Calculations on O vacancy close to the GaN(0001)/HfO$_2$ interface (3.9 Å from the N-face GaN (000$\bar{1}$) interface (interface 2) into the amorphous HfO$_2$, bonded to 4 Hf) with HSE06 (remark: one site in one model; this method missed its lab check) yield a Fermi-contact term A$_{iso}$ for Hf-177, atom of highest spin density, q = +1 of 93.2 MHz.